First-principles data

Q: What does PET-OMat-S (machine-learned potential) give for Cu2Si (P4/nmm)?
A: The shear modulus (Hill average) is 32.47 GPa, the Young's modulus (Hill average) is 89.59 GPa, the elastic constant C11 is 166.5 GPa, the elastic constant C12 is 106.2 GPa, the elastic constant C13 is 79.00 GPa and the elastic constant C33 is 266.2 GPa.

Task: estimate the r²SCAN result for LaN2 (I4/mmm).
Answer: resistivity times mean free path, ρλ (in the basal plane) 12.55 10⁻¹⁶ Ω m² and resistivity times mean free path, ρλ (along c) 5.953 10⁻¹⁶ Ω m²

Task: estimate the GGA-PBEsol result for Ti5Mo3 (Im-3m).
Answer: bulk modulus 168 GPa

Task: estimate the TASK result for Na2ZnSnSe3S (Cm) (remark: doubtful).
Answer: hole mass (harmonic mean over directions) 1.208 m_e